Calculated properties

LuTe3 (0 1 0) (Cmcm, No. 63), 2 Te termination above Lu
functional: r²SCAN+rVV10
cleavage energy: 24.0 meV/Å²
tensile surface stress averaged over directions: 0.0 N/m

WSeS (0001) (P-3m1, No. 164), Se termination above W
functional: r²SCAN+rVV10
cleavage energy: 25.2 meV/Å²
tensile surface stress averaged over directions: 0.0 N/m

LiHSO4 (P21/c), (100) surface, ending in H over O and S
functional: r²SCAN+rVV10
cleavage energy: 38.0 meV/Å²
empty surface states below conduction bottom: 0.40 eV
tensile surface stress averaged over directions: 0.2 N/m

TiHfS4 (1 0 0) (C2/m, No. 12), 2 S termination above HfTi
functional: r²SCAN+rVV10
cleavage energy: 21.1 meV/Å²
tensile surface stress averaged over directions: 0.0 N/m

PbF4 (0 0 1) (I4/mmm, No. 139), F termination above PbF2
functional: r²SCAN+rVV10
cleavage energy: 29.7 meV/Å²
tensile surface stress averaged over directions: -0.4 N/m

Y8C3O (0001) (R-3m, No. 166), 4 Y termination above C3O
functional: r²SCAN+rVV10
cleavage energy: 140.8 meV/Å²
tensile surface stress averaged over directions: 1.1 N/m

CaHI (0 0 1) (P4/nmm, No. 129), I termination above Ca
functional: r²SCAN+rVV10
cleavage energy: 15.7 meV/Å²
tensile surface stress averaged over directions: 0.1 N/m

Pt3MnSe8 (0001) (R-3m, No. 166), 4 Se termination above MnPt3
functional: r²SCAN+rVV10
cleavage energy: 21.3 meV/Å²
tensile surface stress averaged over directions: 0.1 N/m

HfSiTe (0 0 1) (P4/nmm, No. 129), Te termination above Hf
functional: r²SCAN+rVV10
cleavage energy: 28.6 meV/Å²
tensile surface stress averaged over directions: 0.2 N/m

Y2C electride (0001) (R-3m, No. 166), Y termination above C
functional: r²SCAN+rVV10
cleavage energy: 122.8 meV/Å²
tensile surface stress averaged over directions: 0.3 N/m

C6H4AgN5 (0 1 1) (P-1, No. 2), H termination above CH, CH, C and CN
functional: r²SCAN+rVV10
cleavage energy: 16.6 meV/Å²
tensile surface stress averaged over directions: 0.2 N/m

Ge2SeS (0 0 1) (P2_1/m, No. 11), Ge termination above S
functional: r²SCAN+rVV10
cleavage energy: 33.1 meV/Å²
tensile surface stress averaged over directions: 0.0 N/m

As2SeS2 (P21/c), (100) surface, ending in S over As
functional: r²SCAN+rVV10
cleavage energy: 22.0 meV/Å²
tensile surface stress averaged over directions: 0.2 N/m

1T-Ta2CS2 (0001), S termination above Ta
functional: r²SCAN+rVV10
cleavage energy: 26.0 meV/Å²
tensile surface stress averaged over directions: 0.0 N/m

AgC2S2O6F6 (0 0 1) (P-1, No. 2), 2 F termination above F
functional: r²SCAN+rVV10
cleavage energy: 10.0 meV/Å²
tensile surface stress averaged over directions: 0.0 N/m

BiSb2Te4 (R-3m), (0001) surface, ending in Te over Sb
functional: r²SCAN+rVV10
cleavage energy: 23.2 meV/Å²
tensile surface stress averaged over directions: 0.5 N/m

monoclinic GeP (2 0 -1), P termination above 2 P
functional: r²SCAN+rVV10
cleavage energy: 20.5 meV/Å²
tensile surface stress averaged over directions: 0.4 N/m

2Ha-TaSe2 (0001), Se termination above Ta
functional: r²SCAN+rVV10
cleavage energy: 23.0 meV/Å²
tensile surface stress averaged over directions: 0.0 N/m

AsPO4 (1 0 0) (Pnma, No. 62), O (out of PO) termination above P (out of PO) and 2 O
functional: r²SCAN+rVV10
cleavage energy: 66.1 meV/Å²
filled surface states above valence top: 0.53 eV
empty surface states below conduction bottom: 0.22 eV
tensile surface stress averaged over directions: -0.3 N/m

CdI2-type ZrSe2 (0001), Se termination above Zr
functional: r²SCAN+rVV10
cleavage energy: 20.1 meV/Å²
tensile surface stress averaged over directions: -0.1 N/m

Mn(H2PO4)2·2H2O (P21/c), (100) surface, ending in 2 H (out of H2O) over half a plane of O, H, O (out of H2O) and HO2
functional: r²SCAN+U+rVV10
cleavage energy: 45.4 meV/Å²
tensile surface stress averaged over directions: 0.9 N/m

SrSe2F10 (1 0 0) (C2/c, No. 15), F termination above F and Se
functional: r²SCAN+rVV10
cleavage energy: 22.8 meV/Å²
tensile surface stress averaged over directions: 0.0 N/m

C12H36AgBiI12N4 (0 0 1) (P-1, No. 2), I termination above I and H
functional: r²SCAN+rVV10
cleavage energy: 21.6 meV/Å²
tensile surface stress averaged over directions: 0.1 N/m

monoclinic GeAs (2 0 -1), As termination above 2 As
functional: r²SCAN+rVV10
cleavage energy: 21.3 meV/Å²
tensile surface stress averaged over directions: 0.5 N/m